Simulation summary

1. SnInMn4MoNb (P4/mmm): DFT-r2SCAN site magnetic moment (max.) 3.59 μB, magnetization 0.99 T, magnitude of the spin polarization at the Fermi level 40 %
2. HoGaBr6 (P-1), no spin: r2SCAN+rVV10 volumetric mass density 4.43 g/cm3
3. Ba3B2O6 (R-3c): r2SCAN, of the electrons alone, at long wavelengths RI 1.765, n_max − n_min 0.148; vs expt.: Ba3B2O6 (phase not stated): refractive index 1.768 (at 589 nm, greatest principal value)
4. W2Fe4O9 (C2/c): r2SCAN+U total magnetic moment per atom 0.00 μ_B/atom
5. GaPtNi6 (P4/mmm), (111)-oriented surface: DFT-PBEsol surface energy per unit area 2.15 J m-2
6. rocksalt MgSe (Fm-3m): a fit to the RPA's screening (on r2SCAN's bands) inverse screening radius 1.23 Å⁻¹
7. CaB2TeO6 (P21/c): DFT-r2SCAN total magnetic moment per atom 0.00 μ_B/atom
8. Zn3AlSb3 (P3): r2SCAN+rVV10 atomic volume 23.6 Å^3/atom